Simulation summary

Calculations on the (110) facet of AgPd$_3$S$_4$ [No. 84] with r2SCAN yield a surface energy of 0.73 J/m2.

Calculations on the (101) facet of tetragonal Zr$_2$Fe with r2SCAN yield a surface energy of 1.78 J/m2.

With r2SCAN, we obtain for the (111) facet of Ti$_{16}$C$_5$N$_3$ [No. 8] a surface energy of 2.27 J/m2.

Calculations on the (010) facet of La$_{27}$WPt$_{17}$ [No. 1] with r2SCAN yield a surface energy of 0.84 J/m2.

With r2SCAN, we obtain for the (110) facet of RaHfO$_3$ [No. 221] a surface energy of 1.50 J/m2.

Calculations on the (211) surface of KTlGeTe5 [I4/mcm] with r2SCAN+rVV10 yield a surface energy of 0.36 J/m2.

Calculations on the (331) surface of half-Heusler MgAuSn [F-43m] with r2SCAN yield a surface energy of 0.90 J/m2.

Calculations on the (110) surface of Ba2HfS4 [I4/mmm] with r2SCAN+rVV10 yield a surface energy of 0.65 J/m2.